intermetallic Y2In5Sn [Pbam], neutral O at an interstitial site (O_i), 32-atom cell, from the pure elements
functional: r2SCAN+D3(BJ)-ATM
energy of formation: -2.40 eV

intermetallic Nb3Mo [Fm-3m], neutral missing Mo atom (V_Mo), 32-atom cell, Mo-rich
functional: PET-MAD-S 1.6 (machine-learned potential)
energy of formation: 2.78 eV

potassium cadmium lead oxide (K2CdPbO4) [P2/m], neutral H at an interstitial site (H_i), 32-atom cell, from the pure elements
functional: MS0
remark: doubtful: it includes the strain energy of another functional's geometry
energy of formation: 0.13 eV

yttrium tin telluride (Y10Sn3Te3) [P-62m], neutral missing Y atom (V_Y) (next to 3 Sn, 3 Te and 2 Y), 32-atom cell, from the pure elements
functional: PET-OMat-S (machine-learned potential)
energy of formation: 0.95 eV